Simulation summary

Formula	Symmetry	Case	Method	Remark	E_form [eV]
triclinic Sr4Sn2Bi5	#2	neutral vacant Bi site (Va_Bi) (site 3 of 3), 33-atom cell, μi = μi(pure element)	LDA	doubtful: it includes the strain energy of another functional's geometry	1.01
hexagonal Na2NbVS4	#187	neutral vacant S site (Va_S) (6-fold site), 32-atom cell, μi = μi(pure element)	HSE06	doubtful: it includes the strain energy of another functional's geometry	4.07
tetragonal Pd2Ge	#139	neutral Pd-on-Ge antisite defect (Pd_Ge), palladium-rich, 24 atoms/cell	PET-MAD-S 1.6 (machine-learned potential)	doubtful: it relaxed to a cell whose proportions differ from the given one's by over 8%	0.75
orthorhombic Ta4SiC2	#63	neutral vacant Ta site (Va_Ta) (4-fold site), 42-atom cell, μi = μi(pure element)	r2SCAN+SOC	-	3.56